AlTeBr [Pnma] / r²SCAN+rVV10 / formation energy: -0.87 eV per atom
Sc5Au4Tl [R-3m] / r²SCAN / formation energy: -0.74 eV per atom
Sc7NbMo12O48 [P1] / r²SCAN / formation energy: -2.61 eV per atom
RuPt8Ga7Sn8 [F-43m] / r²SCAN / formation energy: -0.47 eV per atom
CdBeS2 [Pna21] / r²SCAN / formation energy: -0.99 eV per atom
Nb4WSi3 [I4/mcm] / r²SCAN / formation energy: -0.64 eV per atom
Ca48Ge7BO64 [Fm-3m] / r²SCAN / formation energy: -2.90 eV per atom
La2NiAl6Si4 [R-3m] / r²SCAN / formation energy: -0.48 eV per atom
BaNd2CoO5 [Immm] / r²SCAN / formation energy: -2.94 eV per atom
Cs2NaAlP2 [Ibam] / r²SCAN+rVV10 / formation energy: -0.72 eV per atom
Ti3Zn2O [P4132] / r²SCAN / formation energy: -1.15 eV per atom
Hg7Cd24TaTe32 [P-42m] / r²SCAN+rVV10 / formation energy: -0.39 eV per atom
Sc15In32AlO72 [P3] / r²SCAN / formation energy: -2.46 eV per atom
Y7RhV8O32 [I-4] / r²SCANh / formation energy: -3.06 eV per atom
Th2Ga [I4/mcm] / r²SCAN+rVV10 / formation energy: -0.41 eV per atom
Ru2Ge3 [P-4c2] / r²SCAN+rVV10 / formation energy: -0.34 eV per atom
CuSn2 [Fm-3m] / r²SCAN / formation energy: 0.09 eV per atom
Sc2Te3 [Fddd] / r²SCAN+rVV10 / formation energy: -1.44 eV per atom
Heusler Co2NbAl [Fm-3m] / r²SCAN / formation energy: -0.46 eV per atom
Cs12RhIr3F28 [Immm] / r²SCAN / formation energy: -2.53 eV per atom
Na2AsSe2S [C2/m] / vdW-DF3-opt2 / formation energy: -0.64 eV per atom
MoNi9Zn2 [P4/mmm] / r²SCAN / formation energy: -0.11 eV per atom
Rb8Na15AgSb8Se32 [I-4] / HSEsol / formation energy: -0.85 eV per atom
SmInO3 [Pnma] / HSE / formation energy: -2.58 eV per atom
Bi24NbSb7S48 [P1] / r²SCAN+rVV10 / formation energy: -0.40 eV per atom
Ba24TiV7O40 [I-4m2] / r²SCAN+U / formation energy: -2.97 eV per atom
ScFe6Ge6 [P6/mmm] / r²SCAN / formation energy: -0.21 eV per atom
Zr3P [P42/n] / r²SCAN / formation energy: -0.94 eV per atom
Sc3Si2 [P4/mbm] / r²SCAN / formation energy: -0.77 eV per atom
SnMoO2 [C2/m] / HSE06+D3 / formation energy: -1.24 eV per atom
La2SnO5 [Pnma] / r²SCAN / formation energy: -3.04 eV per atom
TaMo4 [I4/mmm] / r²SCAN / formation energy: -0.12 eV per atom